DFT results

α-cristobalite SiO2(101) with 4.9 single silanols per nm², band of the rock of CH3 bonded to N (mixed with the rock of CH3 bonded to C; the lower in wavenumber of 2 such; 2 modes per cell) at the reacting site before the step O-Hf(NEtMe)(OH)2* + H2O → O-Hf(OH)3* + HNEtMe (earlier: Hf(NEtMe)4 binds at O-H and loses NEtMe as HNEtMe, then H2O replaces the grafted group's NEtMe with OH, releasing HNEtMe (twice)), 1.6 nm² cell | rev-vdW-DF2 (remark: such values missed their lab check in r2SCAN+rVV10) | intensity-weighted average harmonic wavenumber: 1073 cm⁻¹